With HSE06 on r2SCAN geometries, we obtain for an O atom (bonded to 1 In and 2 Zn; 3.38 Å from the defect) at an O vacancy holding one H (charge -1; as H on metal; the missing O was bonded to 2 In and 1 Zn; nearest metals In at 2.1 Å, In at 2.1 Å, Zn at 2.2 Å, Zn at 2.7 Å and Zn at 3.6 Å) in amorphous InGaZnO4 of low density (4.75 g/cm³) (remark: such values missed their lab check; a learned potential made the glass; metals trap two of the electrons, and in HSE06 such forms are almost never as stable as charge +1) a ¹⁷O quadrupole coupling constant (C_Q) of 5.69 MHz.